We ran DFT-r2SCAN on monoclinic Li6NICl2 [C2/m, #12] and found that its nearest neighbours (Li–N) is 1.92 Å, its nearest neighbours (Li–Cl) is 2.40 Å and its nearest neighbours (Li–I) is 2.79 Å.
We ran DFT-r2SCAN on tetragonal VRuAg2 intermetallic [P4/nmm, #129] and found that its colour CIELAB (L*) is 83, its colour CIELAB (a*) is 0.00, its colour CIELAB (b*) is 1 and its colour CIELAB (C*) is 1.
We ran r2SCAN+rVV10 on KTlSiSeS2 [C2/m] and found that its volume is 27.4 Å³/atom.
When rhombohedral KRhF6 (potassium rhodium fluoride) [R-3, #148] is calculated with DFT-r2SCAN, the bulk over shear modulus is 1.86, the longitudinal sound speed is 3.07 km/s, the transverse sound speed is 1.71 km/s, the mean sound speed is 1.91 km/s, the Debye temperature is 234 K and the minimum lattice thermal conductivity is 0.61 W/(m K).
When orthorhombic NiSbSe [Pmn21, #31] is calculated with DFT-r2SCAN, the states at the Fermi level is 0.51 per eV per atom.
When tetragonal Sc4AuZn3 intermetallic [P4/mmm, #123] is calculated with DFT-r2SCAN, the bulk modulus is 90 GPa.
When tetragonal SrHfN2 (strontium hafnium nitride) [P4/nmm, #129] is calculated with DFT-r2SCAN, the bulk over shear modulus is 2.57, the longitudinal sound speed is 5.02 km/s, the transverse sound speed is 2.54 km/s, the mean sound speed is 2.85 km/s, the Debye temperature is 332 K and the minimum lattice thermal conductivity is 0.86 W/(m K).
We ran r2SCAN+rVV10 on trigonal LiTlAl2Br8 (lithium thallium aluminum bromide) [P-3, #147] and found that its electron density of states mass is 3.9 m_e, its effective density of conduction states at 300 K is 1.9e+20 per cm³, its distance to the next conduction band is 0.17 eV, its hole mass is 5.7 m_e, its hole density of states mass is 11 m_e and its effective density of valence states at 300 K is 9.3e+20 per cm³.